Simulation summary

Within PBEsol, orthorhombic AlInS2 (Pnma) is found to have a bulk modulus of 23 GPa.